Computed values

cyclo[CH2CH2CH2CH2CH2CH2]* on Si-terminated Mo3Si(110)
functional: RPBE//rev-vdW-DF2
remark: the same calculation in rev-vdW-DF2 missed its lab check
adsorbate binding energy (negative = attractive): 0.28 eV
formation energy relative to CH4(g) and H2(g): 5.00 eV

MgO (space group Fm-3m), La on Mg's site, with the pure elements as reservoirs
functional: rev-vdW-DF2 with HSE06 band edges
remark: not checked against measurements
formation energy (E_F = E_g/2): 2.26 eV
energetically most favorable charge state, Fermi level halfway between VBM and CBM: 1 e